First-principles data

Crystal  Space group  System  Method  Remark  Result
alpha-quartz silica  P3_221  Cu_i, total magnetic moment 1 μB for q = +2 and 0 μB for q = +1, metastable configuration at q = +1  HISS  -  ΔQ (+2/+1) 15.30 amu^½ Å; maximum atomic displacement between charge states +2 and +1 1.79 Å
beta-silicon nitride  P6_3/m  As_N, N site surrounded by 3 Si atoms averaging 1.74 Å away, m_tot(q = 0) = 0 μB, m_tot(q = -1) = 1 μB  DD-r²SCAN  one charge is never the lowest (negative U)  ΔQ (0/-1) 2.63 amu^½ Å; maximum atomic displacement between charge states 0 and -1 0.26 Å
silicon-I  -  Ti_i, total magnetization (μB): 2 for q = +2, 3 for q = +1  DD-r²SCAN  this level is far from its measurements  ΔQ (+2/+1) 0.82 amu^½ Å; maximum atomic displacement between charge states +2 and +1 0.06 Å
monoclinic hafnium oxide  P2_1/c  Pd_Hf, total magnetization (μB): 1 for q = +1, 0 for q = 0  DD-r²SCAN  -  ΔQ (+1/0) 3.23 amu^½ Å; maximum atomic displacement between charge states +1 and 0 0.17 Å
monoclinic IGZO (InGaZnO4)  P2/m  N_O, ordered cation arrangement, O site bonded to 2 Ga and 2 Zn at 1.99 Å on average, net magnetization 2 μB (q = +3), 1 μB (q = +2)  DFT-r2SCAN  one charge is never the lowest (negative U); the spin is unsure  ΔQ (+3/+2) 5.00 amu^½ Å; maximum atomic displacement between charge states +3 and +2 0.41 Å
4H-silicon carbide  P6_3mc  Mo_i, total magnetization (μB): 3 for q = +3, 2 for q = +2  HISS  the spin is unsure  ΔQ (+3/+2) 0.95 amu^½ Å; maximum atomic displacement between charge states +3 and +2 0.07 Å
wurtzite aluminum nitride  -  Sn_Al, total magnetization (μB): 0 for q = +1, 1 for q = 0  DD-r²SCAN  one charge is never the lowest (negative U)  ΔQ (+1/0) 2.50 amu^½ Å; maximum atomic displacement between charge states +1 and 0 0.18 Å
β-gallium oxide  -  C_i, total magnetization (μB): 0 for q = +4, 1 for q = +3  DD-r²SCAN  one charge is never the lowest (negative U)  ΔQ (+4/+3) 3.02 amu^½ Å; maximum atomic displacement between charge states +4 and +3 0.23 Å
wurtzite GaN  P63mc  P on N's site, net spin 1 μB at charge +1 and 0 μB at charge 0  HISS  -  ΔQ (+1/0) 1.41 amu^½ Å; maximum atomic displacement between charge states +1 and 0 0.10 Å
HfZrO4  Pc  Co on Hf's site, net spin 2 μB at charge +1 and 3 μB at charge 0, in a metastable form at charge 0  DFT-r2SCAN  the same atoms are lower as another defect  ΔQ (+1/0) 3.01 amu^½ Å; maximum atomic displacement between charge states +1 and 0 0.32 Å
diamond (carbon)  -  Hg_C, total magnetization (μB): 1 for q = -1, 0 for q = -2  DFT-r2SCAN  -  ΔQ (-1/-2) 0.84 amu^½ Å; maximum atomic displacement between charge states -1 and -2 0.05 Å